Computed values

## Ba$_{6}$SSe$_{5}$ [C2/m, #12], Sb$_\text{Se}$ center (site 2 of 3), on 1 of 20 sublattice sites
HISS results
calculated E$_{LUMO}$ − E$_{HOMO}$: 1.221 eV
total spin magnetic moment of the cell: 1 μB
largest on-site spin moment: 0.605 μB